Formula	Symmetry	System	Method	Remark	Result
Pt1 Sc1 Sn1 (10-10) surface	#186	7.8 Å film	HSE12	-	DOS near E_F (about ±0.2 eV) 0.440 states/eV per atom
Cu1 Ir2 Sc3 (100) surface	#65	6.8 Å film	HSE	-	DOS near E_F (about ±0.2 eV) 0.555 states/eV per atom
Hf4TiN5	I4/m	(001) surface, 6.7 Å film	GGA-PBEsol	-	DOS near E_F (about ±0.2 eV) 0.333 states/eV per atom
Cr1 Rh1 (100) surface	#65	11.4 Å film	r²SCAN	-	DOS near E_F (about ±0.2 eV) 1.325 states/eV per atom
BaPdInSn2	I4mm	(100) surface, 9.7 Å film	LDA	-	DOS near E_F (about ±0.2 eV) 0.599 states/eV per atom
Ba1 Ga1 Pd1 Sr1	#160	-	r²SCAN	-	DOS near E_F (about ±0.2 eV) 1.011 states/eV per atom; average Fermi velocity 3.153 10⁵ m/s
Co5 Mo1 Ti6 (010) surface	#65	6.3 Å film	r²SCAN	doubtful	DOS near E_F (about ±0.2 eV) 0.669 states/eV per atom
Pd6 Sb2 Si1	#189	-	r²SCAN	-	DOS near E_F (about ±0.2 eV) 0.396 states/eV per atom
Ta1 Ti1	#129	-	r2SCAN+rVV10	-	DOS near E_F (about ±0.2 eV) 1.731 states/eV per atom; average Fermi velocity 3.411 10⁵ m/s
Al1 Ca2 Sr1 (110) surface	#99	8.2 Å film	GGA-PBEsol	-	DOS near E_F (about ±0.2 eV) 0.956 states/eV per atom
Sc2 Te4 Y1	-	(001) film, about 13 Å thick (on the ordered crystal's own axes)	v2-sregTM	-	DOS near E_F (about ±0.2 eV) 0.556 states/eV per atom
Ge1 Mo1 Si1	#129	-	GGA-PBEsol	-	DOS near E_F (about ±0.2 eV) 0.132 states/eV per atom; polycrystalline shear modulus in the Voigt-Reuss-Hill approximation 138.9 GPa; Hill-averaged Young's modulus 334.3 GPa; C11 326.4 GPa; C12 124.7 GPa; C13 93.81 GPa